Calculated properties

r2SCAN predicts that rhombohedral ScCrTe6 (R-3) has a density of 5.52 g/cm³, an energy above competing phases of 165 meV/atom and a cohesive energy of 3.07 eV/atom.